Cu3Au-type SnNi3
functional: PBEsol
density of states N(E) averaged over approximately EF ± 0.2 eV: 0.690 states/eV per atom
mean Fermi velocity ⟨vF⟩: 1.482 10⁵ m/s

B2 CuPd [Pm-3m]
functional: r²SCAN+rVV10
density of states N(E) averaged over approximately EF ± 0.2 eV: 0.833 states/eV per atom
mean Fermi velocity ⟨vF⟩: 3.432 10⁵ m/s
polarization-averaged intraband plasma energy: 6.049 eV
direction-averaged ρλ: 9.414 10⁻¹⁶ Ω m²

MgLu3O [Pm-3m]
functional: LDA
remark: doubtful
density of states N(E) averaged over approximately EF ± 0.2 eV: 0.481 states/eV per atom

Ti2CuSn [P4/mmm]
functional: AM05
density of states N(E) averaged over approximately EF ± 0.2 eV: 1.044 states/eV per atom
mean Fermi velocity ⟨vF⟩: 2.887 10⁵ m/s

Sc3ZrO [Pm-3m]
functional: rSCAN
density of states N(E) averaged over approximately EF ± 0.2 eV: 1.406 states/eV per atom

Al3Ni2Rh [P-3m1]
functional: WC
density of states N(E) averaged over approximately EF ± 0.2 eV: 0.551 states/eV per atom

MoTaGe2Si2 [Amm2]
functional: HSE03
density of states N(E) averaged over approximately EF ± 0.2 eV: 0.239 states/eV per atom

ZrTaAu8 [Cmmm]
functional: PBEsol
density of states N(E) averaged over approximately EF ± 0.2 eV: 0.508 states/eV per atom

Cr3Si-type Nb3Si
functional: LDA
density of states N(E) averaged over approximately EF ± 0.2 eV: 1.282 states/eV per atom

MgTi3Zr3Se2 [P-62m]
functional: r²SCAN+rVV10
density of states N(E) averaged over approximately EF ± 0.2 eV: 0.398 states/eV per atom

AlAu5 [Cmmm]
functional: PBEsol
density of states N(E) averaged over approximately EF ± 0.2 eV: 0.303 states/eV per atom

CdIr5 [P4/mmm]
functional: PBEsol
density of states N(E) averaged over approximately EF ± 0.2 eV: 0.917 states/eV per atom
arithmetic mean of the Voigt and Reuss shear moduli: 136.8 GPa
Hill Young's modulus EH: 354.6 GPa
c11: 559.0 GPa
c12: 151.6 GPa
c13: 194.1 GPa

MgIrCu2 [P4/mmm]
functional: r²SCAN+SOC
density of states N(E) averaged over approximately EF ± 0.2 eV: 0.516 states/eV per atom
mean Fermi velocity ⟨vF⟩: 5.015 10⁵ m/s

NbTiHf2N4 [P2/m]
functional: HSE03
density of states N(E) averaged over approximately EF ± 0.2 eV: 0.335 states/eV per atom

Al3AgPtRu [Amm2], with the lattice vectors of RuPtCuAl3
functional: r2SCAN
density of states N(E) averaged over approximately EF ± 0.2 eV: 0.427 states/eV per atom
polarization-averaged intraband plasma energy: 4.495 eV
direction-averaged ρλ: 12.67 10⁻¹⁶ Ω m²

ZnV2Zr3 [P4/mmm]
functional: HSE06
remark: not the ground state; doubtful: it relaxed to a cell whose proportions differ from the given one's by over 8%
density of states N(E) averaged over approximately EF ± 0.2 eV: 0.692 states/eV per atom
arithmetic mean of the Voigt and Reuss shear moduli: 44.98 GPa
Hill Young's modulus EH: 119.1 GPa
c11: 174.2 GPa
c12: 99.96 GPa
c13: 74.33 GPa

Al5Ni2IrRu2 [P4mm], +1.5% [100] uniaxial strain
functional: PBEsol
density of states N(E) averaged over approximately EF ± 0.2 eV: 0.429 states/eV per atom
strain-induced change in total energy: 1.837 meV/atom
uniaxial normal stress (compression negative): 3.052 GPa

Ti4AuAsC2 [P-6m2], on the lattice of Ti4AuAsN2
functional: LDA
density of states N(E) averaged over approximately EF ± 0.2 eV: 0.693 states/eV per atom

1T-zirconium(IV) telluride [P-3m1], +2% [11-20] uniaxial strain
functional: HSE06+D3(BJ)
density of states N(E) averaged over approximately EF ± 0.2 eV: 0.199 states/eV per atom
mean Fermi velocity ⟨vF⟩: 5.056 10⁵ m/s
strain-induced change in total energy: 2.526 meV/atom
uniaxial normal stress (compression negative): 1.524 GPa

ZnCuSr2 [R3m]
functional: PBEsol
density of states N(E) averaged over approximately EF ± 0.2 eV: 0.653 states/eV per atom
mean Fermi velocity ⟨vF⟩: 5.052 10⁵ m/s

HfRu2Ge2 [I4/mmm]
functional: r2SCAN
density of states N(E) averaged over approximately EF ± 0.2 eV: 0.312 states/eV per atom

LaGaZn [C2/m]
functional: r2SCAN
density of states N(E) averaged over approximately EF ± 0.2 eV: 0.404 states/eV per atom
polarization-averaged intraband plasma energy: 2.308 eV
direction-averaged ρλ: 36.82 10⁻¹⁶ Ω m²

TaSnK2O6 [Fm-3m]
functional: SCAN+rVV10
density of states N(E) averaged over approximately EF ± 0.2 eV: 0.497 states/eV per atom

lanthanum trialuminide [Pm-3m]
functional: LDA
remark: doubtful
density of states N(E) averaged over approximately EF ± 0.2 eV: 0.446 states/eV per atom
mean Fermi velocity ⟨vF⟩: 6.189 10⁵ m/s